When a Mo dopant on a C site in 3C-silicon carbide is calculated with DD-RSH-CAM, the 0–0 transition energy for hole capture starting from charge state +1 is 1.33 eV, the relaxation energy for hole capture in charge state +1 is 0.37 eV, the mean phonon energy ħω for hole capture at q = +1 is 65 meV, the lower-bound estimate of the Huang–Rhys parameter S for hole trapping in charge state +1 is 5.7, the classical hole capture barrier from the configuration coordinate diagram (initial charge +1) is 0.61 eV and the emission peak energy for radiative hole capture in charge state +1 is 0.96 eV.